formula	space group	case	method	remark	result
orthorhombic Mn3CoNi4	Cmmm, No. 65	-0.8% (001) biaxial strain	DFT (PBE)	doubtful	magnetic moment per atom 1.84 μB/atom
monoclinic Cu2SnTe3	Cc, No. 9	-	PBE+D3(BJ)	-	electronic DOS in a window of about ±0.4 eV centered on the Fermi energy 0.273 states/eV per atom